Calculated properties

trisilicon tetranitride (P63/m), migration of the gold interstitial, β-phase, charge state -1
functional: r²SCAN
migration barrier E_m in the [0 0 1] direction: 0.20 eV